Calculated properties

Calculations on a (100) slab of TiGeO4 (I-4m2) (7.4 Å thick layer) with HSE yield a calculated band gap Eg of 4.82 eV.